We ran BLYP on Ir$_{4}$P$_{4}$Te$_{3}$S (space group R3) (-1.5% isotropic strain within the (0001) plane) and found that its elastic strain energy is 6.608 meV/atom and its average of the two in-plane principal stresses (tension taken as positive) is -3.717 GPa.